First-principles data

At the DFT (PBEsol) level, the band of the bend of OH bonded to Zn (mixed with the torsion of OH2 bonded to Zn; 4 modes per cell) on hydroxylated wurtzite ZnO(10-10), with 3.0 terminal OH, 3.0 bridging OH and 3.0 H2O per nm² (1.3 nm² cell) (remark: not checked against measurements) shows an infrared intensity I_⊥ (per cell, field perpendicular to the surface plane) of 16 km/mol.